DFT results

Formula & System & Method & Remark & Result \\
\hline
Si(100) p(2×2) with buckled dimers and no adsorbates & reaction AlMe2* → AlMe* + Me* (further dissociation; following AlMe3 → AlMe2* + Me*; the grafted Al is bonded to two Si of the surface), calculated in a cell of 1.18 square nanometers & HSE06-D3(BJ)//r²SCAN+rVV10 & its k-points omit Γ, so the gap may be too wide & theoretical gap of the thin slab with its surface states (before the step) 0.89 eV; highest occupied level of the slab (before the step, relative to vacuum) -5.33 eV; lowest unoccupied level of the slab (before the step, relative to vacuum) -4.43 eV; theoretical gap of the thin slab with its surface states (at the transition state) 1.19 eV; theoretical gap of the thin slab with its surface states (with the products adsorbed) 0.85 eV \\
β-Si3N4(0001) with 6.0 × 10¹⁴ Cl/cm² and 6.0 × 10¹⁴ NH/cm² & etch step (*N)2(*NH)SiCl + HCl(g) → (*N)(*NH)SiCl2 + *NH (HCl breaking the Si-N back bond (to *N)), computational cell spanning 1.50 nm² in the surface plane & HSE06-D3(BJ)//r²SCAN+rVV10 & one edge is a state of the slab's back & theoretical gap of the thin slab with its surface states (before the step) 4.97 eV; highest occupied level of the slab (before the step, relative to vacuum) -7.06 eV; lowest unoccupied level of the slab (before the step, relative to vacuum) -2.09 eV \\
a-SiO2 (4.1 OH/nm²) & etch step (*O)2SiCl2 + Cl2(g) → (*O)SiCl3 + *OCl (Cl2 breaking the Si-O back bond; once the site has reacted with 1 HCl), at the silicon atom that originally has 1.60 and 1.61 Å Si-O bonds and 2.03 and 2.04 Å Si-Cl bonds, losing the 1.61 Å bond, 1.45 nm² per cell & HSE06-D3(BJ)//r²SCAN+rVV10 & one patch of a glass that a learned potential made; one site of one small amorphous model; the surface is metastable, as it has a lower form & theoretical gap of the thin slab with its surface states (before the step) 7.42 eV; highest occupied level of the slab (before the step, relative to vacuum) -8.92 eV; lowest unoccupied level of the slab (before the step, relative to vacuum) -1.50 eV \\